Task: estimate the HSE06 on r2SCAN geometries result for an O atom (bonded to 4 Zn; 2.87 Å from the defect) at an O vacancy (charge +2; the missing O was bonded to 2 In and 1 Zn; nearest metals Zn at 2.4 Å, Zn at 2.8 Å, In at 2.9 Å, Ga at 3.9 Å and Zn at 4.0 Å) in amorphous InGaZnO4 with a low mass density of 4.75 g cm⁻³ (remark: such values missed their lab check; a learned potential made the glass; includes a lasting rearrangement of the glass; the sign means little, as η is near 1).
Answer: ¹⁷O quadrupole coupling constant (C_Q) 2.13 MHz

Task: estimate the LAK on r2SCAN geometries result for an O atom (bonded to 2 In and 2 Zn at 2.01 to 2.17 Å) in amorphous In-Ga-Zn-O (In:Ga:Zn = 4:2:3) (quenched structure 5, no defects) (remark: such values missed their lab check; a learned potential made the glass).
Answer: ¹⁷O quadrupole coupling constant (C_Q) 3.01 MHz